Relaxed structures from a DFT study of XeF2 adsorbed on Si(111), with one CH3 on each top Si atom

They can include metastable forms and reference structures, such as a clean host or a free molecule. Learned potentials proposed many of the starting structures, and made any amorphous part.

A slab (C9F2H36Si54Xe), relaxed in r2SCAN+rVV10 with the first 27 atoms held:
102
Lattice="11.531 0 0 -5.7655 9.9862 0 0 0 32" pbc="T T F"
H 1.919 1.111 5
H 5.762 1.111 5
H 9.606 1.111 5
H -0.003 4.44 5
H 3.841 4.44 5
H 7.684 4.44 5
H -1.925 7.769 5
H 1.919 7.769 5
H 5.762 7.769 5
Si 1.922 1.11 6.495
Si 5.766 1.11 6.495
Si 9.609 1.11 6.495
Si 0 4.438 6.495
Si 3.844 4.438 6.495
Si 7.687 4.438 6.495
Si -1.922 7.767 6.495
Si 1.922 7.767 6.495
Si 5.766 7.767 6.495
Si 0 0 7.28
Si 3.844 0 7.28
Si 7.687 0 7.28
Si -1.922 3.329 7.28
Si 1.922 3.329 7.28
Si 5.766 3.329 7.28
Si -3.844 6.657 7.28
Si 0 6.657 7.28
Si 3.844 6.657 7.28
Si -0.001 0 9.628
Si 3.843 0.001 9.629
Si 7.686 0.001 9.629
Si -1.923 3.33 9.629
Si 1.922 3.329 9.628
Si 5.764 3.33 9.629
Si -3.845 6.658 9.629
Si -0.001 6.658 9.629
Si 3.844 6.658 9.628
Si 0 2.22 10.412
Si 3.844 2.22 10.415
Si 7.686 2.22 10.414
Si -1.923 5.549 10.415
Si 1.922 5.549 10.412
Si 5.766 5.548 10.416
Si -3.844 8.877 10.414
Si 0 8.877 10.415
Si 3.843 8.876 10.412
Si -0.001 2.219 12.761
Si 3.845 2.22 12.765
Si 7.684 2.221 12.764
Si -1.927 5.55 12.764
Si 1.922 5.548 12.761
Si 5.767 5.547 12.767
Si -3.844 8.876 12.764
Si -0.002 8.877 12.765
Si 3.843 8.873 12.762
Si 9.606 1.107 13.544
Si -0.002 4.441 13.545
Si 1.923 1.11 13.55
Si 5.766 1.109 13.558
Si 3.844 4.439 13.556
Si 7.688 4.437 13.564
Si -1.922 7.767 13.558
Si 1.921 7.766 13.553
Si 5.766 7.766 13.556
C 9.605 1.117 15.449
C 0.019 4.436 15.45
C 1.914 1.107 15.458
C 5.769 1.112 15.464
C 3.847 4.439 15.463
C 7.69 4.447 15.468
C -1.923 7.77 15.463
C 1.922 7.765 15.46
C 5.762 7.771 15.463
H 10.246 0.326 15.844
H 0.896 0.971 15.828
H 8.6 0.969 15.846
H 9.967 2.076 15.823
H 0.667 3.635 15.808
H 0.404 5.379 15.842
H 2.528 6.945 15.849
H 2.526 0.298 15.86
H 6.366 0.287 15.854
H 4.756 1.008 15.858
H 2.299 2.047 15.857
H 6.187 2.042 15.853
H 4.45 3.618 15.853
H 8.303 3.642 15.876
H -0.979 4.28 15.865
H 2.835 4.329 15.855
H 6.679 4.327 15.86
H 4.259 5.372 15.852
H 8.087 5.388 15.852
H -1.325 6.946 15.857
H 6.361 6.948 15.857
H -2.936 7.662 15.854
H 0.91 7.652 15.851
H 4.748 7.665 15.851
H -1.511 8.702 15.854
H 2.33 8.699 15.85
H 6.177 8.703 15.852
F -1.788 3.267 18.173
Xe -0.107 2.286 18.635
F 1.569 1.307 19.092

A slab (C9F2H36Si54Xe), relaxed in r2SCAN+rVV10 with the first 27 atoms held:
102
Lattice="11.531 0 0 -5.7655 9.9862 0 0 0 32" pbc="T T F"
H 1.919 1.111 5
H 5.762 1.111 5
H 9.606 1.111 5
H -0.003 4.44 5
H 3.841 4.44 5
H 7.684 4.44 5
H -1.925 7.769 5
H 1.919 7.769 5
H 5.762 7.769 5
Si 1.922 1.11 6.495
Si 5.766 1.11 6.495
Si 9.609 1.11 6.495
Si 0 4.438 6.495
Si 3.844 4.438 6.495
Si 7.687 4.438 6.495
Si -1.922 7.767 6.495
Si 1.922 7.767 6.495
Si 5.766 7.767 6.495
Si 0 0 7.28
Si 3.844 0 7.28
Si 7.687 0 7.28
Si -1.922 3.329 7.28
Si 1.922 3.329 7.28
Si 5.766 3.329 7.28
Si -3.844 6.657 7.28
Si 0 6.657 7.28
Si 3.844 6.657 7.28
Si 0 0 9.629
Si 3.843 -0.001 9.628
Si 7.687 0 9.629
Si -1.922 3.329 9.629
Si 1.921 3.329 9.628
Si 5.766 3.329 9.629
Si -3.843 6.657 9.629
Si -0.001 6.656 9.628
Si 3.844 6.657 9.629
Si 0 2.219 10.414
Si 3.844 2.219 10.412
Si 7.688 2.219 10.415
Si -1.922 5.547 10.416
Si 1.921 5.548 10.412
Si 5.767 5.548 10.414
Si -3.844 8.876 10.415
Si 0 8.875 10.412
Si 3.844 8.876 10.415
Si -0.001 2.217 12.764
Si 3.844 2.218 12.761
Si 7.691 2.22 12.765
Si -1.924 5.545 12.767
Si 1.918 5.548 12.762
Si 5.768 5.547 12.764
Si -3.844 8.872 12.765
Si -0.001 8.873 12.761
Si 3.845 8.875 12.765
Si 5.769 1.107 13.545
Si 3.843 4.44 13.544
Si 1.922 1.106 13.551
Si 9.61 1.107 13.558
Si 0 4.436 13.556
Si 7.687 4.436 13.564
Si -1.921 7.764 13.556
Si 1.922 7.766 13.553
Si 5.765 7.764 13.558
C 5.755 1.094 15.45
C 3.853 4.437 15.449
C 1.924 1.117 15.458
C 9.613 1.109 15.463
C 0.006 4.439 15.463
C 7.694 4.431 15.468
C -1.922 7.763 15.463
C 1.92 7.768 15.46
C 5.767 7.763 15.464
H 6.378 0.289 15.843
H 4.736 0.935 15.808
H 2.316 2.067 15.828
H 4.504 3.645 15.823
H 2.848 4.278 15.844
H 0.422 5.371 15.85
H 4.228 5.383 15.845
H 0.907 7.654 15.849
H 2.328 8.702 15.85
H 2.546 0.314 15.858
H 10.213 0.286 15.855
H 0.918 0.992 15.86
H 8.6 1.004 15.857
H 6.12 2.036 15.863
H 10.027 2.041 15.853
H 0.606 3.615 15.854
H 8.311 3.617 15.853
H -1.006 4.332 15.858
H 6.691 4.303 15.876
H 8.097 5.367 15.859
H -1.32 6.941 15.853
H 2.526 6.948 15.851
H 6.363 6.936 15.854
H -2.935 7.652 15.853
H 4.753 7.658 15.854
H -1.511 8.696 15.854
H 6.183 8.692 15.857
F 5.659 3.252 18.167
Xe 3.968 2.291 18.635
F 2.281 1.332 19.098

A slab (C9F2H36Si54Xe), relaxed in r2SCAN+rVV10 with the first 27 atoms held:
102
Lattice="11.531 0 0 -5.7655 9.9862 0 0 0 32" pbc="T T F"
H 1.919 1.111 5
H 5.762 1.111 5
H 9.606 1.111 5
H -0.003 4.44 5
H 3.841 4.44 5
H 7.684 4.44 5
H -1.925 7.769 5
H 1.919 7.769 5
H 5.762 7.769 5
Si 1.922 1.11 6.495
Si 5.766 1.11 6.495
Si 9.609 1.11 6.495
Si 0 4.438 6.495
Si 3.844 4.438 6.495
Si 7.687 4.438 6.495
Si -1.922 7.767 6.495
Si 1.922 7.767 6.495
Si 5.766 7.767 6.495
Si 0 0 7.28
Si 3.844 0 7.28
Si 7.687 0 7.28
Si -1.922 3.329 7.28
Si 1.922 3.329 7.28
Si 5.766 3.329 7.28
Si -3.844 6.657 7.28
Si 0 6.657 7.28
Si 3.844 6.657 7.28
Si -0.001 0.001 9.629
Si 3.843 0.001 9.628
Si 7.686 0.001 9.628
Si -1.922 3.329 9.629
Si 1.921 3.328 9.629
Si 5.765 3.328 9.629
Si -3.844 6.658 9.629
Si -0.001 6.657 9.629
Si 3.843 6.658 9.628
Si 0 2.219 10.416
Si 3.844 2.219 10.416
Si 7.688 2.219 10.416
Si -1.922 5.547 10.415
Si 1.922 5.547 10.412
Si 5.766 5.547 10.412
Si -3.843 8.877 10.413
Si -0.001 8.877 10.414
Si 3.843 8.877 10.412
Si -0.002 2.217 12.767
Si 3.843 2.217 12.767
Si 7.689 2.216 12.766
Si -1.922 5.546 12.765
Si 1.92 5.547 12.761
Si 5.766 5.545 12.761
Si -3.841 8.878 12.762
Si -0.002 8.878 12.763
Si 3.844 8.878 12.761
Si 1.922 7.768 13.547
Si 5.768 7.766 13.544
Si 1.921 1.109 13.558
Si 5.767 1.109 13.558
Si 9.61 1.107 13.563
Si 0.001 4.437 13.555
Si 3.843 4.437 13.553
Si 7.687 4.436 13.555
Si -1.921 7.765 13.554
C 1.922 1.109 15.464
C 5.771 1.105 15.463
C 9.608 1.105 15.467
C 0.004 4.44 15.461
C 7.687 4.44 15.462
C 3.853 4.45 15.461
C 1.926 7.749 15.454
C -1.925 7.766 15.461
C 5.751 7.766 15.45
H 0.401 5.381 15.848
H 4.28 5.386 15.828
H 8.086 5.379 15.849
H 2.504 6.895 15.812
H 6.329 6.93 15.849
H -2.94 7.655 15.848
H 0.912 7.657 15.848
H 4.724 7.681 15.81
H 2.531 0.292 15.854
H 6.383 0.289 15.851
H 10.209 0.288 15.868
H 0.91 0.99 15.856
H 4.76 0.984 15.857
H 8.596 0.99 15.859
H 2.326 2.044 15.855
H 6.174 2.04 15.856
H 10.013 2.041 15.858
H 0.62 3.629 15.853
H 4.451 3.63 15.86
H 8.299 3.627 15.854
H -1.006 4.315 15.854
H 6.676 4.316 15.853
H 2.843 4.356 15.864
H -1.324 6.944 15.853
H -1.516 8.699 15.852
H 2.371 8.657 15.867
H 6.165 8.691 15.854
F 3.863 8.844 18.114
Xe 3.869 6.941 18.728
F 3.873 5.042 19.337

A slab (C9F2H36Si54Xe), relaxed in r2SCAN+rVV10 with the first 27 atoms held:
102
Lattice="11.531 0 0 -5.7655 9.9862 0 0 0 32" pbc="T T F"
H 1.919 1.111 5
H 5.762 1.111 5
H 9.606 1.111 5
H -0.003 4.44 5
H 3.841 4.44 5
H 7.684 4.44 5
H -1.925 7.769 5
H 1.919 7.769 5
H 5.762 7.769 5
Si 1.922 1.11 6.495
Si 5.766 1.11 6.495
Si 9.609 1.11 6.495
Si 0 4.438 6.495
Si 3.844 4.438 6.495
Si 7.687 4.438 6.495
Si -1.922 7.767 6.495
Si 1.922 7.767 6.495
Si 5.766 7.767 6.495
Si 0 0 7.28
Si 3.844 0 7.28
Si 7.687 0 7.28
Si -1.922 3.329 7.28
Si 1.922 3.329 7.28
Si 5.766 3.329 7.28
Si -3.844 6.657 7.28
Si 0 6.657 7.28
Si 3.844 6.657 7.28
Si 3.843 0 9.629
Si 7.687 0 9.629
Si 11.53 -0.001 9.629
Si -1.923 3.329 9.629
Si 1.921 3.329 9.628
Si 5.766 3.329 9.629
Si -3.844 6.659 9.629
Si -0.001 6.659 9.628
Si 3.843 6.658 9.629
Si 0 2.218 10.412
Si 3.844 2.219 10.412
Si 7.687 2.219 10.415
Si -1.923 5.548 10.413
Si 1.921 5.549 10.412
Si 5.766 5.549 10.413
Si -3.844 8.877 10.416
Si 0 8.877 10.416
Si 3.843 8.877 10.416
Si -0.001 2.219 12.761
Si 3.844 2.217 12.761
Si 7.687 2.218 12.765
Si -1.924 5.55 12.763
Si 5.767 5.55 12.763
Si 1.922 5.55 12.761
Si -3.844 8.875 12.767
Si 0.001 8.874 12.767
Si 3.842 8.875 12.767
Si -0.001 4.44 13.546
Si 3.846 4.438 13.545
Si 1.921 1.109 13.553
Si 5.765 1.108 13.555
Si 9.61 1.109 13.555
Si 7.688 4.437 13.555
Si -1.921 7.767 13.558
Si 1.922 7.765 13.563
Si 5.765 7.767 13.559
C 1.931 1.123 15.461
C 5.765 1.112 15.462
C 9.614 1.113 15.461
C 0.004 4.421 15.453
C 3.829 4.439 15.452
C 7.684 4.438 15.461
C -1.917 7.764 15.464
C 1.922 7.763 15.467
C 5.766 7.767 15.464
H 2.359 2.058 15.828
H 6.164 2.051 15.849
H 10.01 2.053 15.848
H 0.583 3.567 15.81
H -1.01 4.328 15.847
H 6.67 4.326 15.849
H 2.803 4.356 15.814
H 2.529 0.302 15.86
H 6.378 0.299 15.854
H 10.23 0.301 15.853
H 0.921 1.028 15.864
H 4.754 0.988 15.853
H 8.604 0.987 15.855
H 4.406 3.602 15.851
H 8.286 3.616 15.853
H 0.448 5.328 15.866
H 4.245 5.364 15.855
H 8.093 5.371 15.852
H -1.304 6.947 15.852
H 2.523 6.946 15.868
H 6.375 6.95 15.854
H -2.927 7.643 15.857
H 0.91 7.647 15.86
H 4.754 7.649 15.856
H -1.513 8.699 15.856
H 2.326 8.699 15.858
H 6.17 8.703 15.855
F 1.906 5.51 18.118
Xe 1.894 3.606 18.729
F 1.881 1.706 19.334

A slab (C9F2H36Si54Xe), relaxed in r2SCAN+rVV10 with the first 27 atoms held:
102
Lattice="11.531 0 0 -5.7655 9.9862 0 0 0 32" pbc="T T F"
H 1.919 1.111 5
H 5.762 1.111 5
H 9.606 1.111 5
H -0.003 4.44 5
H 3.841 4.44 5
H 7.684 4.44 5
H -1.925 7.769 5
H 1.919 7.769 5
H 5.762 7.769 5
Si 1.922 1.11 6.495
Si 5.766 1.11 6.495
Si 9.609 1.11 6.495
Si 0 4.438 6.495
Si 3.844 4.438 6.495
Si 7.687 4.438 6.495
Si -1.922 7.767 6.495
Si 1.922 7.767 6.495
Si 5.766 7.767 6.495
Si 0 0 7.28
Si 3.844 0 7.28
Si 7.687 0 7.28
Si -1.922 3.329 7.28
Si 1.922 3.329 7.28
Si 5.766 3.329 7.28
Si -3.844 6.657 7.28
Si 0 6.657 7.28
Si 3.844 6.657 7.28
Si 7.688 0.001 9.63
Si 1.923 3.333 9.626
Si 5.77 3.332 9.63
Si 9.605 3.331 9.629
Si 0 6.657 9.63
Si 3.845 6.658 9.63
Si 7.688 6.653 9.63
Si -1.919 9.985 9.627
Si 5.763 9.985 9.626
Si 0.001 2.22 10.4
Si 3.845 2.219 10.403
Si 7.688 2.218 10.424
Si -1.919 5.548 10.423
Si 1.924 5.55 10.417
Si 5.766 5.549 10.423
Si -3.843 8.877 10.402
Si 0.003 8.876 10.416
Si 3.844 8.877 10.418
Si -0.016 2.228 12.748
Si -3.841 8.857 12.749
Si 3.861 2.23 12.752
Si 7.687 2.216 12.778
Si -1.917 5.547 12.776
Si 1.925 5.548 12.767
Si 5.767 5.552 12.776
Si 0.002 8.876 12.765
Si 3.847 8.876 12.769
Si 1.922 1.109 13.466
Si 5.764 1.105 13.562
Si 9.614 1.107 13.561
Si 0.008 4.437 13.562
Si 3.845 4.439 13.56
Si 7.689 4.438 13.563
Si -1.918 7.769 13.558
Si 1.925 7.767 13.558
Si 5.768 7.772 13.567
F 1.916 1.108 15.103
C 5.728 1.105 15.466
C 9.682 1.131 15.46
C 0.031 4.405 15.467
C 3.834 4.382 15.46
C 7.692 4.447 15.47
C -1.963 7.806 15.456
C 1.925 7.767 15.463
C 5.793 7.799 15.47
H 10.435 0.43 15.826
H 4.7 1.023 15.828
H 9.958 2.123 15.82
H 0.606 3.55 15.83
H 4.536 3.632 15.826
H 2.844 4.109 15.831
H 8.122 5.377 15.846
H -2.963 7.573 15.822
H 6.256 8.714 15.845
H -1.709 8.798 15.836
H 6.298 0.266 15.869
H 8.718 0.867 15.899
H 6.156 2.025 15.866
H 8.28 3.617 15.866
H -0.981 4.327 15.869
H 6.678 4.36 15.863
H 0.483 5.314 15.867
H 4.112 5.346 15.89
H 2.533 6.949 15.853
H 6.362 6.955 15.863
H -1.264 7.083 15.882
H 0.913 7.65 15.854
H 4.781 7.738 15.877
H 2.33 8.702 15.853
H -2.541 6.466 18.198
H 7.235 6.131 18.284
F -3.754 8.081 18.312
Xe 2.514 1.682 18.411
C -3.486 6.762 18.655
H -3.419 6.69 19.741

A slab (C9F2H36Si54Xe), relaxed in r2SCAN+rVV10 with the first 27 atoms held:
102
Lattice="11.531 0 0 -5.7655 9.9862 0 0 0 32" pbc="T T F"
H 1.919 1.111 5
H 5.762 1.111 5
H 9.606 1.111 5
H -0.003 4.44 5
H 3.841 4.44 5
H 7.684 4.44 5
H -1.925 7.769 5
H 1.919 7.769 5
H 5.762 7.769 5
Si 1.922 1.11 6.495
Si 5.766 1.11 6.495
Si 9.609 1.11 6.495
Si 0 4.438 6.495
Si 3.844 4.438 6.495
Si 7.687 4.438 6.495
Si -1.922 7.767 6.495
Si 1.922 7.767 6.495
Si 5.766 7.767 6.495
Si 0 0 7.28
Si 3.844 0 7.28
Si 7.687 0 7.28
Si -1.922 3.329 7.28
Si 1.922 3.329 7.28
Si 5.766 3.329 7.28
Si -3.844 6.657 7.28
Si 0 6.657 7.28
Si 3.844 6.657 7.28
Si 0.001 0 9.63
Si -1.923 3.33 9.629
Si 1.918 3.328 9.626
Si 5.769 3.328 9.626
Si -3.841 6.66 9.63
Si -0.005 6.659 9.63
Si 3.843 6.661 9.627
Si -1.922 9.981 9.629
Si 1.92 9.985 9.63
Si -0.002 2.219 10.415
Si 3.843 2.219 10.397
Si 7.689 2.218 10.416
Si -1.923 5.546 10.424
Si 1.922 5.548 10.403
Si 5.765 5.548 10.405
Si -3.844 8.878 10.424
Si 0.001 8.876 10.425
Si 3.844 8.878 10.416
Si 3.845 2.196 12.743
Si 0 2.219 12.764
Si 7.689 2.219 12.765
Si -1.924 5.548 12.777
Si 1.905 5.555 12.753
Si 5.78 5.558 12.755
Si -3.841 8.876 12.778
Si 0.002 8.872 12.78
Si 3.844 8.876 12.766
Si 3.843 4.432 13.468
Si 1.921 1.112 13.558
Si 5.768 1.11 13.554
Si 9.611 1.109 13.556
Si 0 4.436 13.56
Si 7.685 4.433 13.563
Si -1.922 7.765 13.575
Si 1.928 7.766 13.565
Si 5.765 7.768 13.56
F 3.839 4.418 15.11
C 9.62 1.11 15.461
C 1.946 1.172 15.46
C 5.706 1.162 15.45
C 7.643 4.427 15.467
C 0.061 4.462 15.46
C 1.947 7.737 15.469
C 5.752 7.719 15.46
C -1.93 7.755 15.477
H 10.236 0.298 15.848
H 4.727 0.838 15.806
H 10.018 2.049 15.848
H 2.383 2.118 15.79
H 5.871 2.179 15.81
H 0.805 3.754 15.83
H 6.612 4.35 15.822
H 0.344 5.452 15.819
H 2.521 6.881 15.833
H 6.432 6.951 15.83
H 4.754 7.479 15.83
H 2.537 0.358 15.883
H 6.454 0.505 15.899
H 8.61 0.984 15.856
H 0.936 1.103 15.87
H 8.205 3.582 15.868
H -0.907 4.208 15.895
H 8.074 5.343 15.874
H -1.348 6.917 15.865
H -2.947 7.661 15.862
H 0.935 7.665 15.871
H 2.401 8.646 15.868
H -1.509 8.673 15.888
H 6.059 8.675 15.888
H 3.453 1.929 17.95
F -1.869 9.948 18.11
Xe 4.445 5.17 18.421
H 5.109 1.536 18.493
C 4.056 1.266 18.57
H 3.725 1.31 19.608

A slab (C9F2H36Si54Xe), relaxed in r2SCAN+rVV10 with the first 27 atoms held:
102
Lattice="11.531 0 0 -5.7655 9.9862 0 0 0 32" pbc="T T F"
H 1.919 1.111 5
H 5.762 1.111 5
H 9.606 1.111 5
H -0.003 4.44 5
H 3.841 4.44 5
H 7.684 4.44 5
H -1.925 7.769 5
H 1.919 7.769 5
H 5.762 7.769 5
Si 1.922 1.11 6.495
Si 5.766 1.11 6.495
Si 9.609 1.11 6.495
Si 0 4.438 6.495
Si 3.844 4.438 6.495
Si 7.687 4.438 6.495
Si -1.922 7.767 6.495
Si 1.922 7.767 6.495
Si 5.766 7.767 6.495
Si 0 0 7.28
Si 3.844 0 7.28
Si 7.687 0 7.28
Si -1.922 3.329 7.28
Si 1.922 3.329 7.28
Si 5.766 3.329 7.28
Si -3.844 6.657 7.28
Si 0 6.657 7.28
Si 3.844 6.657 7.28
Si 7.687 -0.001 9.63
Si -1.923 3.33 9.629
Si 1.919 3.328 9.627
Si 5.768 3.328 9.627
Si -3.842 6.661 9.63
Si -0.004 6.66 9.63
Si 3.843 6.661 9.627
Si -5.764 9.985 9.629
Si -1.921 9.982 9.63
Si -0.002 2.217 10.412
Si 3.844 2.22 10.403
Si 7.688 2.218 10.416
Si -1.924 5.548 10.42
Si 1.923 5.548 10.404
Si 5.765 5.548 10.404
Si -3.844 8.878 10.425
Si 0.002 8.877 10.424
Si 3.845 8.878 10.417
Si -0.002 2.218 12.76
Si 3.846 2.2 12.753
Si 7.687 2.218 12.766
Si -1.926 5.548 12.771
Si 1.904 5.556 12.753
Si 5.781 5.559 12.753
Si -3.841 8.879 12.78
Si 0.001 8.873 12.778
Si 3.843 8.876 12.767
Si -0.003 4.435 13.549
Si 3.844 4.438 13.472
Si 1.919 1.115 13.562
Si 5.768 1.109 13.561
Si 9.61 1.109 13.557
Si 7.686 4.433 13.561
Si -1.92 7.765 13.572
Si 1.927 7.766 13.565
Si 5.765 7.769 13.562
F 3.847 4.436 15.115
C 0.027 4.439 15.445
C 9.615 1.117 15.462
C 1.937 1.155 15.467
C 5.724 1.152 15.46
C 7.651 4.43 15.465
C 1.956 7.734 15.466
C 5.76 7.71 15.461
C -1.911 7.761 15.477
H 4.726 0.906 15.825
H 2.384 2.087 15.823
H 5.972 2.149 15.828
H 10.021 2.054 15.846
H 0.71 3.676 15.822
H 6.623 4.369 15.83
H 0.357 5.4 15.84
H 2.568 6.902 15.822
H 6.473 6.968 15.822
H 4.774 7.428 15.836
H 2.518 0.324 15.87
H 10.223 0.301 15.856
H 6.426 0.437 15.893
H 8.604 1.003 15.858
H 0.926 1.085 15.87
H 8.203 3.576 15.864
H -0.966 4.237 15.851
H 8.102 5.337 15.87
H -1.317 6.932 15.866
H 0.956 7.61 15.884
H -2.924 7.663 15.872
H -1.486 8.687 15.866
H 2.377 8.657 15.868
H 6.03 8.676 15.891
H 2.692 4.875 17.221
C 2.215 4.87 18.201
F 1.22 5.845 18.226
H 1.754 3.899 18.39
Xe -1.692 3.613 18.973
H 2.942 5.101 18.981
